We ran PBEsol on CoAgAl$_2$ (space group No. 123) (under -3% of biaxial strain in the (001) plane (on the ordered crystal's own axes)) and found that its density of states within about 0.4 eV of the Fermi energy is 0.405 states/eV per atom, its spin polarization P close to the Fermi level is 11.07 % and its maximum site-projected spin moment is 0.362 Bohr magnetons. When $\mathrm{Zn_{Cu}}$ in CaCuP (space group No. 194) (1 in 8) is calculated with PW91 (remark: doubtful), the density of states within about 0.4 eV of the Fermi energy is 0.231 states/eV per atom. We ran PBEsol on TaNbCN (space group No. 156) and found that its density of states within about 0.4 eV of the Fermi energy is 0.561 states/eV per atom. When $\mathrm{Se_{P}}$ in GaInP$_2$ (space group No. 12) (1 in 18) is calculated with PBE, the density of states within about 0.4 eV of the Fermi energy is 0.433 states/eV per atom.